HISS predicts that a Si dangling bond back-bonded to two C and one O near the SiO2/3C-SiC(001) interface (0.7 Å into the 3C-SiC from interface 1) (remark: one site in one model; shallow levels aren't counted) has a stable charge with the Fermi level at the VBM of 3C-SiC of 1 e and a stable charge with the Fermi level at the CBM of 3C-SiC of 0.00 e.